Simulation summary

At the RPBE level, Mo-decorated Σ7 (21-30)[0001] STGB of HCP Ru (GB solute coverage = 1.64 atoms nm⁻²) (remark: the same calculation in r2SCAN missed its lab check) shows a most negative segregation energy among the sites, from the most stable site in bulk Ru (negative = attractive) of -0.36 eV.